First-principles data

individual Al adatom on Pt(111) at +1.5% (tensile) in-plane biaxial strain by DFT-PBEsol -> shortest distance to an Pt atom at the most stable adsorption site 2.39 Å, Δz from the clean surface's topmost atom, at the most stable binding site 1.69 Å, Bader charge in the ground-state adsorption site 1.49 e, unsigned Hirshfeld spin moment of the adatom in its ground-state adsorption site 0.00 Bohr magnetons, ΔE_hcp-fcc -0.087 eV